DFT results

B2S3 (P3121) was studied in PBEsol, where its lowest Γ-point phonon frequency excluding acoustic modes (imaginary reported as negative) equals 60.24 cm-1, its one-third of the trace of the high-frequency dielectric tensor equals 6.662, its polarization-averaged long-wavelength refractive index equals 2.581 and its n_e − n_o equals -0.100.
Within MEAM (force field), MnCo (Pm-3m) (+3% uniaxial strain along [001]) is found to have an E_strained − E_unstrained of -0.106 meV/atom and a σ (uniaxial, tension positive) of -0.267 GPa.
Within r2SCAN, W2Mo2Ni (P1) is found to have an a-axis length of 3.203 Å, a unit cell dimension b of 5.087 Å, a length of lattice vector c of 5.089 Å, a ρ_calc of 13.74 g/cm³, a mean nearest-neighbour (NN) spacing of 2.647 Å and a d_min(W–first shell) of 2.645 Å.
Within HSE06, PbSbSe2I (C2/m) (at 4.5 GPa) is found to have a computed direct gap E_g,dir of 1.492 eV.
V3Cr4 (R-3) (at 7.5 GPa) was studied in LDA, where its computed energy band gap equals 0.00 eV.
B2AsN (P-4m2) was studied in GFN1-xTB (tight binding), where its bulk modulus equals 236 GPa.
CSe2 (R-3c) (at 1 GPa) was studied in HSE06+D3, where its computed energy band gap equals 2.84 eV.
Y6NiGe2 (P-62m) (+2% biaxial strain in the (10-10) plane, other dimensions held) was studied in LDA, where its computed energy band gap equals 0.00 eV.